Calculated properties

formula  method  remark  work of separation [J m-2]
Σ49 (853)[-111] symmetric tilt grain boundary in fcc Cu  RPBE  not checked against measurements  1.90
Σ21[-111](541) symmetrical tilt grain boundary in face-centered cubic rhodium  RPBE  not checked against measurements; a lower structure may exist  2.99
Σ11 (113)[1-10] symmetric tilt grain boundary in diamond-cubic C  DFT-HSE06  not checked against measurements  8.55
BCC W asymmetric tilt GB (Σ3, GB planes (774)/(558), tilt axis [1-10])  RPBE  not checked against measurements  4.60